{"compound": "As1 Sb3 Te3", "space_group": "R-3m", "method": "r²SCAN+rVV10", "elongation of the equilibrium shape": 1, "flatness of the equilibrium shape": 2.36, "share of the equilibrium shape on its main form of face [%]": 47, "mean surface energy of the equilibrium shape [J/m²]": 0.29, "formation energy of a 5 nm particle [eV per atom]": 0.011, "sphericity of the equilibrium shape": 0.812}
{"compound": "Cu2BeSiS4", "space_group": "I-42m", "method": "r²SCAN+rVV10", "elongation of the equilibrium shape": 1, "flatness of the equilibrium shape": 1.01, "share of the equilibrium shape on its main form of face [%]": 37, "mean surface energy of the equilibrium shape [J/m²]": 0.783, "formation energy of a 5 nm particle [eV per atom]": -0.609, "sphericity of the equilibrium shape": 0.95}
{"compound": "B1 Nb5 Si3", "space_group": "P6_3/mcm", "method": "r2SCAN meta-GGA", "elongation of the equilibrium shape": 1, "flatness of the equilibrium shape": 1.02, "share of the equilibrium shape on its main form of face [%]": 29, "mean surface energy of the equilibrium shape [J/m²]": 2.437, "formation energy of a 5 nm particle [eV per atom]": -0.473, "sphericity of the equilibrium shape": 0.97}
{"compound": "As2 Au1 La1 Zn1", "space_group": "P3m1", "method": "r²SCAN+rVV10", "elongation of the equilibrium shape": 1, "flatness of the equilibrium shape": 1, "share of the equilibrium shape on its main form of face [%]": 83, "mean surface energy of the equilibrium shape [J/m²]": 0.594, "formation energy of a 5 nm particle [eV per atom]": -0.685, "sphericity of the equilibrium shape": 0.85}